First-principles data

- tetragonal GaZnMn2 [P4/mmm]: DFT (r2SCAN) growth of the moments for 1% more volume 0.68 %